Simulation summary

a free-standing (001) film of 2 cation layers cut from polar orthorhombic (Pca21) HfO2 (polar axis c, with 1 × (F⁻ added on the positive face and O replaced by F on the negative face) per 26 Å² cell, faces named by its polarization as cut) was studied in r2SCAN+rVV10 (remark: not checked against measurements; the film left that phase as it relaxed, and what it became depends on the search; the k-mesh can miss a band edge), where its ionization potential of the positively poled surface equals 8.93 eV, its IP on the negative side of the polarization equals 7.94 eV, its χ (P⁺ surface) equals 4.44 eV, its EA (negative polar face) equals 3.45 eV and its calculated band gap E$_g$ (counting any surface states) equals 4.49 eV.

Within r²SCAN, a Zn atom (bonded to 4 O; 3.83 Å from the defect) at interstitial H (charge -1; as H on metal; nearest metals Ga at 1.7 Å, Zn at 2.0 Å, Zn at 2.4 Å, Zn at 2.8 Å and Zn at 3.2 Å) in a-In–Ga–Zn–O with cation ratio In:Ga:Zn = 2:1:3 (remark: such values missed their lab check; a learned potential made the glass; usually not the lowest form at this charge) is found to have a C_Q(⁶⁷Zn) of 9.8 MHz and a quadrupolar asymmetry of 0.20.